First-principles data

* polar orthorhombic (Pca21) Hf₀.₅Zr₀.₅O₂ with Bi on 18.8% of the cation sites and compensating vacancies on 4.69% of the O sites, fully relaxed, single Hf₁₃Zr₁₃Bi₆O₆₁ SQS: r2SCAN+rVV10 effective coordination number of O 3.3, mean bond distance of O to its bonded neighbours 2.151 Å
* P21/c ZrO₂ co-doped with 6.25% Y and 6.25% Sc on the cation sublattice, charge-compensated by vacancies on 3.12% of O sites, fully relaxed, single Zr₂₈Y₂Sc₂O₆₂ SQS: r2SCAN+rVV10 effective coordination number of O 3.4, mean bond distance of O to its bonded neighbours 2.142 Å
* non-polar orthorhombic (Pbcn) Hf0.5Zr0.5O2 with Ce on 6.25% of the cation sites, clamped to the polar phase's (001) plane at -2% biaxial strain, in its own lowest orientation, one quasi-random Hf15Zr15Ce2O64 cell: r2SCAN+rVV10 effective coordination number of O 2.9, mean bond distance of O to its bonded neighbours 2.089 Å
* tetragonal (P42/nmc) Hf0.5Zr0.5O2 with Mg on 6.25% of the cation sites and compensating vacancies on 3.12% of the O sites, clamped to the polar phase's (111) plane at 0% biaxial strain, in its own lowest orientation, one quasi-random Hf15Zr15Mg2O62 cell: r2SCAN+rVV10 (remark: the tetragonal cell is distorted, and is tetragonal only on average) effective coordination number of O 3.5, mean bond distance of O to its bonded neighbours 2.140 Å
* monoclinic (P21/c) HfO2 with Y on 12.5% of the cation sites and Nb on 12.5% of the cation sites, stress-free, one quasi-random Hf24Y4Nb4O64 cell: r2SCAN+rVV10 effective coordination number of O 3.4, mean bond distance of O to its bonded neighbours 2.125 Å
* tetragonal (P42/nmc) Hf0.5Zr0.5O2 with Zn on 6.25% of the cation sites and compensating vacancies on 3.12% of the O sites, stress-free, one quasi-random Hf15Zr15Zn2O62 cell: r2SCAN+rVV10 effective coordination number of O 3.4, mean bond distance of O to its bonded neighbours 2.138 Å
* tetragonal (P42/nmc) phase of Hf₀.₅Zr₀.₅O₂ doped with Mg on 3.12% of cation sites, with 1.56% of the O sites vacant for charge compensation, epitaxially strained to the (111) plane of the polar phase at -1% biaxial strain, in its own lowest-energy orientation, single Zr₁₆Hf₁₅MgO₆₃ SQS: r2SCAN+rVV10 (remark: the tetragonal cell is distorted, and is tetragonal only on average) effective coordination number of O 3.4, mean bond distance of O to its bonded neighbours 2.138 Å
* polar orthorhombic (Pca21) HfO2 with Lu on 6.25% of the cation sites and Ta on 6.25% of the cation sites, stress-free, one quasi-random Hf28Lu2Ta2O64 cell: r2SCAN+rVV10 effective coordination number of O 3.4, mean bond distance of O to its bonded neighbours 2.127 Å
* wurtzite Zn0.67Mg0.33O with Y on 12.5% of the cation sites and compensating vacancies on 6.25% of the cation sites, stress-free, one quasi-random Zn23Mg16Y6O48 cell: r2SCAN+rVV10 effective coordination number of O 3.8, mean bond distance of O to its bonded neighbours 2.001 Å
* antipolar Pbca phase of Hf₀.₅Zr₀.₅O₂ with 6.25% Ge substitution on the cation sublattice, epitaxially strained to the (111) plane of the polar phase at +1% biaxial strain, in its own lowest-energy orientation, single Hf₁₅Zr₁₅Ge₂O₆₄ SQS: r2SCAN+rVV10 effective coordination number of O 3.3, mean bond distance of O to its bonded neighbours 2.128 Å
* t-Hf₀.₅Zr₀.₅O₂ (space group P42/nmc) with 3.12% Ge on cation sites and 1.56% uncompensated V_O per O site, fully relaxed, single Zr₁₆Hf₁₅GeO₆₃ SQS: r2SCAN+rVV10 (remark: the tetragonal cell is distorted, and is tetragonal only on average; the atoms moved further after the cell was relaxed, which leaves some stress) effective coordination number of O 3.3, mean bond distance of O to its bonded neighbours 2.132 Å
* AlN in the sodium chloride structure with Be occupying 4.17% of the cation positions and O occupying 4.17% of the anion positions, fully relaxed, single Al₄₆Be₂N₄₆O₂ SQS: r2SCAN+rVV10 effective coordination number of O 5.2, mean bond distance of O to its bonded neighbours 2.031 Å
* La/Nb co-substituted Pca2₁ HfO₂ (La on 6.25% of cation sites, Nb on 6.25% of cation sites), (001) epitaxial film, -2% biaxial strain, alloy modeled by one Hf₂₈La₂Nb₂O₆₄ SQS: r2SCAN+rVV10 effective coordination number of O 3.3, mean bond distance of O to its bonded neighbours 2.115 Å
* lutetium-doped Hf₀.₅Zr₀.₅O₂, monoclinic P21/c polymorph, 6.25% cation-site substitution, 1.56% of O sites vacant as compensation, fully relaxed, single Hf₁₅Zr₁₅Lu₂O₆₃ SQS: r2SCAN+rVV10 effective coordination number of O 3.4, mean bond distance of O to its bonded neighbours 2.136 Å
* t-Hf₀.₅Zr₀.₅O₂ (space group P42/nmc) with 6.25% Ge on cation sites and 3.12% uncompensated V_O per O site, fully relaxed, single Hf₁₅Zr₁₅Ge₂O₆₂ SQS: r2SCAN+rVV10 effective coordination number of O 3.2, mean bond distance of O to its bonded neighbours 2.127 Å
* polar orthorhombic (space group No. 29) HfO₂ co-substituted with La (6.25% of cation sites) and Sc (6.25% of cation sites) plus compensating O-site vacancies (3.12% of O sites), fully relaxed, single Hf₂₈La₂Sc₂O₆₂ SQS: r2SCAN+rVV10 effective coordination number of O 3.3, mean bond distance of O to its bonded neighbours 2.132 Å
* yttrium-doped Hf₀.₅Zr₀.₅O₂, monoclinic P21/c polymorph, 12.5% cation-site substitution, 3.12% of O sites vacant as compensation, epitaxially strained to the (001) plane of the polar phase at 0% biaxial strain, in its own lowest-energy orientation, single Hf₁₄Zr₁₄Y₄O₆₂ SQS: r2SCAN+rVV10 effective coordination number of O 3.4, mean bond distance of O to its bonded neighbours 2.138 Å
* wurtzite ZnO with Li on 16.7% of the cation sites and Y on 16.7% of the cation sites, stress-free, one quasi-random Zn32Li8Y8O48 cell: r2SCAN+rVV10 effective coordination number of O 3.9, mean bond distance of O to its bonded neighbours 2.003 Å
* monoclinic P21/c HfO₂ co-doped with La (6.25%) and Ta (6.25%) on the cation sublattice, epitaxially strained to the (001) plane of the polar phase at -2% biaxial strain, in its own lowest-energy orientation, single Hf₂₈La₂Ta₂O₆₄ SQS: r2SCAN+rVV10 effective coordination number of O 3.3, mean bond distance of O to its bonded neighbours 2.109 Å
* antipolar orthorhombic (Pbca) ZrO2 with La on 3.12% of the cation sites and Ta on 3.12% of the cation sites, stress-free, one quasi-random Zr30LaTaO64 cell: r2SCAN+rVV10 effective coordination number of O 3.4, mean bond distance of O to its bonded neighbours 2.147 Å
* polar orthorhombic (space group No. 29) ZrO₂ co-substituted with Gd (12.5% of cation sites) and Ti (6.25% of cation sites) plus compensating O-site vacancies (3.12% of O sites), fully relaxed, single Zr₂₆Gd₄Ti₂O₆₂ SQS: r2SCAN+rVV10 (remark: the polar phase is strongly distorted) effective coordination number of O 3.3, mean bond distance of O to its bonded neighbours 2.139 Å
* antipolar Pbca-ZrO₂ with 6.25% of the host cations replaced by yttrium and 6.25% by tantalum, epitaxially strained to the (001) plane of the polar phase at 0% biaxial strain, in its own lowest-energy orientation, single Zr₂₈Y₂Ta₂O₆₄ SQS: r2SCAN+rVV10 effective coordination number of O 3.4, mean bond distance of O to its bonded neighbours 2.143 Å
* tetragonal (P42/nmc) Hf0.5Zr0.5O2 with Nd on 18.8% of the cation sites and compensating vacancies on 4.69% of the O sites, stress-free, one quasi-random Hf13Zr13Nd6O61 cell: r2SCAN+rVV10 (remark: the tetragonal cell is distorted, and is tetragonal only on average; nearer to cubic than to tetragonal) effective coordination number of O 3.4, mean bond distance of O to its bonded neighbours 2.167 Å
* P42/nmc HfO₂ containing 12.5 cation% Y, 6.25 cation% Si and compensating vacancies on 3.12% of O sites, fully relaxed, single Hf₂₆Y₄Si₂O₆₂ SQS: r2SCAN+rVV10 effective coordination number of O 3.1, mean bond distance of O to its bonded neighbours 2.082 Å
* monoclinic P21/c ZrO₂ co-doped with Sc (12.5%) and Ta (12.5%) on the cation sublattice, fully relaxed, single Zr₂₄Sc₄Ta₄O₆₄ SQS: r2SCAN+rVV10 effective coordination number of O 3.4, mean bond distance of O to its bonded neighbours 2.125 Å
* antipolar Pbca phase of Hf₀.₅Zr₀.₅O₂ with 6.25% Ti substitution on the cation sublattice, epitaxially strained to the (001) plane of the polar phase at -2% biaxial strain, in its own lowest-energy orientation, single Hf₁₅Zr₁₅Ti₂O₆₄ SQS: r2SCAN+rVV10 effective coordination number of O 3.4, mean bond distance of O to its bonded neighbours 2.129 Å
* polar orthorhombic (Pca21) Hf0.5Zr0.5O2 with Sr on 3.12% of the cation sites and compensating vacancies on 1.56% of the O sites, (001) film at +1% biaxial strain, one quasi-random Zr16Hf15SrO63 cell: r2SCAN+rVV10 effective coordination number of O 3.3, mean bond distance of O to its bonded neighbours 2.144 Å
* polar orthorhombic (Pca21) Hf₀.₅Zr₀.₅O₂ with Ga on 6.25% of the cation sites and compensating vacancies on 1.56% of the O sites, (111) epitaxial film, 0% biaxial strain, alloy modeled by one Hf₁₅Zr₁₅Ga₂O₆₃ SQS: r2SCAN+rVV10 effective coordination number of O 3.3, mean bond distance of O to its bonded neighbours 2.121 Å
* cation-deficient wurtzite Zn₀.₆₇Mg₀.₃₃O with 2.08% of cation sites vacant to compensate Sc on 4.17% of cation sites, fully relaxed, single Zn₂₉Mg₁₆Sc₂O₄₈ SQS: r2SCAN+rVV10 effective coordination number of O 3.9, mean bond distance of O to its bonded neighbours 1.970 Å
* P42/nmc HfO₂ containing 12.5 cation% Al, 6.25 cation% Ti and compensating vacancies on 3.12% of O sites, fully relaxed, single Hf₂₆Al₄Ti₂O₆₂ SQS: r2SCAN+rVV10 (remark: the tetragonal cell is distorted, and is tetragonal only on average) effective coordination number of O 3.0, mean bond distance of O to its bonded neighbours 2.058 Å
* tetragonal (P42/nmc) Hf0.5Zr0.5O2 with Sn on 6.25% of the cation sites, clamped to the polar phase's (001) plane at 0% biaxial strain, in its own lowest orientation, one quasi-random Hf15Zr15Sn2O64 cell: r2SCAN+rVV10 effective coordination number of O 3.1, mean bond distance of O to its bonded neighbours 2.129 Å
* polar orthorhombic (Pca21) Hf₀.₅Zr₀.₅O₂ with Y on 6.25% of the cation sites and compensating vacancies on 1.56% of the O sites, epitaxially strained to the (001) plane of the polar phase at -1% biaxial strain, in its own lowest-energy orientation, single Hf₁₅Zr₁₅Y₂O₆₃ SQS: r2SCAN+rVV10 effective coordination number of O 3.4, mean bond distance of O to its bonded neighbours 2.132 Å